With HSE06, we obtain for Cu(i)-Ca(Al) in alpha-Al2O3 (space group R-3c) (charge -1, spin 1/2, about C3 symmetry, nucleus: Cu with 6 O at 2.10 to 2.24 Å and 1 Al at 2.14 Å, part of the defect, 2.14 Å from the atom with the most spin) (remark: transition-metal guests' couplings missed their lab check; this charge is never the stable one; much of the isotropic part may be the PAW potential's error; the orbital term is left out, and may be large) a ⁶³Cu isotropic hyperfine constant of 1973 MHz.

With HSE06, we obtain for Cu on Hf's site in HfSiO4 (space group I41/amd) (charge -2, spin 1/2, about C2v symmetry, nucleus: Cu with 4 O at 2.06 to 2.11 Å, part of the defect and with the most spin) (remark: transition-metal guests' couplings missed their lab check; much of the isotropic part may be the PAW potential's error; the orbital term is left out, and may be large) a ⁶³Cu isotropic hyperfine constant of -255 MHz.

Calculations on Al on Zn's site next to Cu on Zn's site in wurtzite ZnO (space group P63mc) (charge +1, spin 1/2, about Cs symmetry, nucleus: Cu with 4 O at 1.92 to 2.18 Å, part of the defect and with the most spin) with PBEsol on HSE06 geometries (remark: transition-metal guests' couplings missed their lab check; much of the isotropic part may be the PAW potential's error; the orbital term is left out, and may be large) yield a ⁶³Cu isotropic hyperfine constant of -165 MHz.